Computed values

compound & theory & remark & result \\
\hline
tetragonal LaOBr(001)/PbFCl-type LaSF(001) stack & r2SCAN+rVV10 & - & ideal work of separation (W$_{sep}$) 0.666 J/m2; minimum atom–atom distance between film and substrate 3.13 Å; interfacial dipole energy -0.0983 eV \\
BaOs on amorphous HfSiO4 & r2SCAN & a learned potential made the glass; this method failed a lab check: effective work function on HfO₂ & effective gate work function φ$_m$,eff 3.67 eV \\